| Crystal | Case | Method | Remark | Carbon 1s ionisation energy referred to the adsorbate-free surface's vacuum level after calibration against a single measured line [eV] |
|---|---|---|---|---|
| SiO$_{2}$ (amorphous, Si-CH$_{3}$ coverage 4.1 nm⁻²) | C atom (in a molecule with no bond to the surface; bonded to 3 C) of intact adsorbed benzaldehyde, adsorbate coverage of 0.69 per nm² | HSE06 ΔSCF on r²SCAN+rVV10 geometries | its lab check passed, but had no case like this; one small patch, and a learned potential made the glass; at best metastable, as a reacted form is lower | 289.75 |